r2SCAN+rVV10 with independent particles and HSE06's gap, where absorption reaches 1 per μm run on RbKO (Pnma), gap: HSE06, wavelength: 589, thickness: 500 finished: photon energy at which the absorption coefficient reaches 1 μm⁻¹ = 4.07 eV
r2SCAN+D4 with independent particles and HSE06's gap, where absorption reaches 1 per μm run on TiGeTe2Se (Pnma), gap: HSE06, wavelength: 589, thickness: 500 (remark: by direct transitions alone, 0.08 eV above the indirect gap) finished: photon energy at which the absorption coefficient reaches 1 μm⁻¹ = 0.52 eV
r2SCAN with independent particles and HSE06's gap, where absorption reaches 1 per μm run on triclinic BaCdAu2(CN)6 (P1, no. 1), gap: HSE06, wavelength: 589, thickness: 500 (remark: by direct transitions alone, 1.16 eV above the indirect gap) finished: photon energy at which the absorption coefficient reaches 1 μm⁻¹ = 3.36 eV
r2SCAN with independent particles and HSE06's gap, where absorption reaches 1 per μm run on monoclinic ordered Mg0.5Cd0.5SiP2 (Pc, no. 7), gap: HSE06, wavelength: 589, thickness: 500 (remark: by direct transitions alone, 0.48 eV above the indirect gap) finished: photon energy at which the absorption coefficient reaches 1 μm⁻¹ = 2.83 eV
r2SCAN+rVV10 with independent particles and HSE06's gap, where absorption reaches 1 per μm run on Hg2P2Se6 (C2/c), gap: HSE06, wavelength: 589, thickness: 500 (remark: by direct transitions alone, 0.15 eV above the indirect gap) finished: photon energy at which the absorption coefficient reaches 1 μm⁻¹ = 2.05 eV
r2SCAN+rVV10 with independent particles and HSE06's gap, where absorption reaches 1 per μm run on monoclinic HfSe2S (P21/m, no. 11), gap: HSE06, wavelength: 589, thickness: 500 (remark: by direct transitions alone, 0.51 eV above the indirect gap) finished: photon energy at which the absorption coefficient reaches 1 μm⁻¹ = 1.58 eV
r2SCAN+rVV10 with independent particles and HSE06's gap, where absorption reaches 1 per μm run on orthorhombic perovskite CaHfO3, gap: HSE06, wavelength: 589, thickness: 500 finished: photon energy at which the absorption coefficient reaches 1 μm⁻¹ = 6.30 eV
r2SCAN+rVV10 with independent particles and HSE06's gap, where absorption reaches 1 per μm run on InSn2I4Cl (Fmm2), gap: HSE06, wavelength: 589, thickness: 500 (remark: by direct transitions alone, 0.42 eV above the indirect gap) finished: photon energy at which the absorption coefficient reaches 1 μm⁻¹ = 2.33 eV
r2SCAN with independent particles and HSE06's gap, where absorption reaches 1 per μm run on ZnSnF6 (R-3), gap: HSE06, wavelength: 589, thickness: 500 finished: photon energy at which the absorption coefficient reaches 1 μm⁻¹ = 7.02 eV
r2SCAN with independent particles and HSE06's gap, where absorption reaches 1 per μm run on YBiTe3 (P3m1), gap: HSE06, wavelength: 589, thickness: 500 finished: photon energy at which the absorption coefficient reaches 1 μm⁻¹ = 1.42 eV
r2SCAN+rVV10 with independent particles and HSE06's gap, where absorption reaches 1 per μm run on trigonal Cs2LiCoCl6 (P-3m1, no. 164), gap: HSE06, wavelength: 589, thickness: 500 (remark: by direct transitions alone, 0.25 eV above the indirect gap) finished: photon energy at which the absorption coefficient reaches 1 μm⁻¹ = 3.74 eV
r2SCAN+rVV10 with independent particles and G0W0's gap, where absorption reaches 1 per μm run on Cs5Na3Br8 (Pmmm), gap: G0W0, wavelength: 589, thickness: 500 finished: photon energy at which the absorption coefficient reaches 1 μm⁻¹ = 6.51 eV
r2SCAN+rVV10 with independent particles and HSE06's gap, where absorption reaches 1 per μm run on vacancy-ordered double perovskite Rb2HfBr6, gap: HSE06, wavelength: 589, thickness: 500 finished: photon energy at which the absorption coefficient reaches 1 μm⁻¹ = 4.41 eV
r2SCAN with independent particles and HSE06's gap, where absorption reaches 1 per μm run on tetragonal LiAl(SO4)2 (P-4, no. 81), gap: HSE06, wavelength: 589, thickness: 500 (remark: by direct transitions alone, 1.25 eV above the indirect gap) finished: photon energy at which the absorption coefficient reaches 1 μm⁻¹ = 9.06 eV
r2SCAN+U with independent particles and HSE06's gap, where absorption reaches 1 per μm run on Fe3VO6 (R3), gap: HSE06, wavelength: 589, thickness: 500 (remark: by direct transitions alone, 0.07 eV above the indirect gap) finished: photon energy at which the absorption coefficient reaches 1 μm⁻¹ = 2.13 eV
r2SCAN+rVV10 with independent particles and HSE06's gap, where absorption reaches 1 per μm run on monoclinic BaPb(CO3)2 (Pm, no. 6), gap: HSE06, wavelength: 589, thickness: 500 (remark: by direct transitions alone, 0.74 eV above the indirect gap) finished: photon energy at which the absorption coefficient reaches 1 μm⁻¹ = 5.93 eV